Calculated properties

a single Mg adatom at an A step (with a square microfacet) of Pt(111) | transition-state theory on RPBE with PBEsol's prefactor (remark: the same calculation in r2SCAN+rVV10 missed its lab check on barriers; the prefactor is assumed, and may be tenfold off) | rate constant k(25 °C) per path for descent of the step by the exchange mechanism 19000 s⁻¹ | rate constant k(100 °C) per path for descent of the step by the exchange mechanism 860000 s⁻¹ | rate constant k(250 °C) per path for descent of the step by the exchange mechanism 6.6e+07 s⁻¹ | rate constant k(400 °C) per path for descent of the step by the exchange mechanism 7.4e+08 s⁻¹
isolated Ni adatom at the A step of stepped Re(0001) (square microfacet) | transition-state theory on RPBE with r2SCAN+rVV10's prefactor (remark: the same calculation in r2SCAN+rVV10 missed its lab check on barriers; the prefactor is assumed, and may be tenfold off) | rate constant k(25 °C) per path for descent of the step by the exchange mechanism 0.29 s⁻¹ | rate constant k(100 °C) per path for descent of the step by the exchange mechanism 130 s⁻¹ | rate constant k(250 °C) per path for descent of the step by the exchange mechanism 130000 s⁻¹ | rate constant k(400 °C) per path for descent of the step by the exchange mechanism 6e+06 s⁻¹
isolated Ag adatom at the A step of stepped Hf(0001) (square microfacet) | transition-state theory on RPBE with PBEsol's prefactor (remark: the same calculation in r2SCAN+rVV10 missed its lab check on barriers; the slab's magnetism may be an artefact; the prefactor is assumed, and may be tenfold off) | rate constant k(25 °C) per path for descent of the step by the exchange mechanism 1.6e-08 s⁻¹ | rate constant k(100 °C) per path for descent of the step by the exchange mechanism 0.00016 s⁻¹ | rate constant k(250 °C) per path for descent of the step by the exchange mechanism 6.1 s⁻¹ | rate constant k(400 °C) per path for descent of the step by the exchange mechanism 2100 s⁻¹
isolated Al adatom at the A step of stepped Ir(111) (square microfacet) | transition-state theory on PBEsol with r2SCAN+rVV10's prefactor (remark: the same calculation in r2SCAN+rVV10 missed its lab check on barriers; the prefactor is assumed, and may be tenfold off) | rate constant k(25 °C) per path for descent of the step by the exchange mechanism 8.9 s⁻¹ | rate constant k(100 °C) per path for descent of the step by the exchange mechanism 2000 s⁻¹ | rate constant k(250 °C) per path for descent of the step by the exchange mechanism 970000 s⁻¹ | rate constant k(400 °C) per path for descent of the step by the exchange mechanism 3e+07 s⁻¹
isolated Ni(ads) at step B (triangular microfacet) of Cu(111) | transition-state theory on PBEsol with r2SCAN+rVV10's prefactor (remark: the same calculation in r2SCAN+rVV10 missed its lab check on barriers; the prefactor is assumed, and may be tenfold off) | rate constant k(25 °C) per path for descent of the step by the exchange mechanism 5.4e+10 s⁻¹
lone Pt adatom at a step of Al(100) whose edge runs along a close-packed row | transition-state theory on PBEsol with r2SCAN+rVV10's prefactor (remark: the same calculation in r2SCAN+rVV10 missed its lab check on barriers; the prefactor is assumed, and may be tenfold off) | rate constant k(25 °C) per path for descent of the step by the exchange mechanism 6.4e+06 s⁻¹ | rate constant k(100 °C) per path for descent of the step by the exchange mechanism 8.9e+07 s⁻¹ | rate constant k(250 °C) per path for descent of the step by the exchange mechanism 1.8e+09 s⁻¹ | rate constant k(400 °C) per path for descent of the step by the exchange mechanism 9.6e+09 s⁻¹
isolated Cu adatom at the A step of stepped Ag(111) (square microfacet) | transition-state theory on PBEsol with r2SCAN+rVV10's prefactor (remark: the same calculation in r2SCAN+rVV10 missed its lab check on barriers; the prefactor is assumed, and may be tenfold off) | rate constant k(25 °C) per path for descent of the step by the exchange mechanism 1.3e+07 s⁻¹ | rate constant k(100 °C) per path for descent of the step by the exchange mechanism 1.4e+08 s⁻¹ | rate constant k(250 °C) per path for descent of the step by the exchange mechanism 2.2e+09 s⁻¹ | rate constant k(400 °C) per path for descent of the step by the exchange mechanism 1e+10 s⁻¹
isolated Mn adatom at the A step of stepped Au(111) (square microfacet) | transition-state theory on PBEsol with r2SCAN+rVV10's prefactor (remark: the same calculation in r2SCAN+rVV10 missed its lab check on barriers; the prefactor is assumed, and may be tenfold off; only a scale, as the barrier is under 3 kT) | rate constant k(25 °C) per path for descent of the step by the exchange mechanism 2.1e+11 s⁻¹ | rate constant k(100 °C) per path for descent of the step by the exchange mechanism 3.1e+11 s⁻¹ | rate constant k(250 °C) per path for descent of the step by the exchange mechanism 4.9e+11 s⁻¹ | rate constant k(400 °C) per path for descent of the step by the exchange mechanism 6.3e+11 s⁻¹
lone Fe adatom at a step of Nb(110) whose edge runs along a close-packed row | transition-state theory on PBEsol (remark: the same calculation in r2SCAN+rVV10 missed its lab check on barriers; the adatom is metastable, as it's lower once it enters or rearranges the surface; the prefactor is assumed, and may be tenfold off) | rate constant k(25 °C) per path for descent of the step by the exchange mechanism 2.8e+08 s⁻¹ | rate constant k(100 °C) per path for descent of the step by the exchange mechanism 1.7e+09 s⁻¹ | rate constant k(250 °C) per path for descent of the step by the exchange mechanism 1.3e+10 s⁻¹ | rate constant k(400 °C) per path for descent of the step by the exchange mechanism 3.9e+10 s⁻¹
isolated Ta adatom at the A step of stepped Rh(111) (square microfacet) | transition-state theory on PBEsol (remark: the same calculation in r2SCAN+rVV10 missed its lab check on barriers; the adatom is metastable, as it's lower once it enters or rearranges the surface; the prefactor is assumed, and may be tenfold off) | rate constant k(25 °C) per path for descent of the step by the exchange mechanism 2.5e+07 s⁻¹ | rate constant k(100 °C) per path for descent of the step by the exchange mechanism 2.5e+08 s⁻¹ | rate constant k(250 °C) per path for descent of the step by the exchange mechanism 3.5e+09 s⁻¹ | rate constant k(400 °C) per path for descent of the step by the exchange mechanism 1.5e+10 s⁻¹
a single Nb adatom at an A step (with a square microfacet) of Co(0001) | transition-state theory on r2SCAN+rVV10 with RPBE's prefactor (remark: this method missed its lab check on barriers; the prefactor is assumed, and may be tenfold off) | rate constant k(25 °C) per path for descent of the step by the exchange mechanism 1.3e+08 s⁻¹ | rate constant k(100 °C) per path for descent of the step by the exchange mechanism 9.4e+08 s⁻¹ | rate constant k(250 °C) per path for descent of the step by the exchange mechanism 9.1e+09 s⁻¹ | rate constant k(400 °C) per path for descent of the step by the exchange mechanism 3.2e+10 s⁻¹
isolated Sb adatom at the A step of stepped Pd(111) (square microfacet) | transition-state theory on RPBE with PBEsol's prefactor (remark: the same calculation in r2SCAN+rVV10 missed its lab check on barriers; the slab's magnetism may be an artefact; the prefactor is assumed, and may be tenfold off; only a scale, as the barrier is under 3 kT) | rate constant k(100 °C) per path for descent of the step by the exchange mechanism 1.1e+11 s⁻¹ | rate constant k(250 °C) per path for descent of the step by the exchange mechanism 2.7e+11 s⁻¹ | rate constant k(400 °C) per path for descent of the step by the exchange mechanism 4.3e+11 s⁻¹
a single Hf adatom at an A step (with a square microfacet) of Os(0001) | transition-state theory on r2SCAN+rVV10 (remark: this method missed its lab check on barriers; the program warned about an electronic state; the prefactor is assumed, and may be tenfold off) | rate constant k(25 °C) per path for descent of the step by the exchange mechanism 8.8e-05 s⁻¹ | rate constant k(100 °C) per path for descent of the step by the exchange mechanism 0.17 s⁻¹ | rate constant k(250 °C) per path for descent of the step by the exchange mechanism 950 s⁻¹ | rate constant k(400 °C) per path for descent of the step by the exchange mechanism 110000 s⁻¹
a single Sn adatom at a close-packed step of Ni(100) | transition-state theory on RPBE (remark: the same calculation in r2SCAN+rVV10 missed its lab check on barriers; the prefactor is assumed, and may be tenfold off) | rate constant k(25 °C) per path for descent of the step by the exchange mechanism 0.014 s⁻¹ | rate constant k(100 °C) per path for descent of the step by the exchange mechanism 9.8 s⁻¹ | rate constant k(250 °C) per path for descent of the step by the exchange mechanism 17000 s⁻¹ | rate constant k(400 °C) per path for descent of the step by the exchange mechanism 1.1e+06 s⁻¹
lone Hf adatom at a step of Mo(110) whose edge runs along a close-packed row | transition-state theory on PBEsol with r2SCAN+rVV10's prefactor (remark: the same calculation in r2SCAN+rVV10 missed its lab check on barriers; the prefactor is assumed, and may be tenfold off) | rate constant k(25 °C) per path for descent of the step by the exchange mechanism 0.00038 s⁻¹ | rate constant k(100 °C) per path for descent of the step by the exchange mechanism 0.49 s⁻¹ | rate constant k(250 °C) per path for descent of the step by the exchange mechanism 1800 s⁻¹ | rate constant k(400 °C) per path for descent of the step by the exchange mechanism 170000 s⁻¹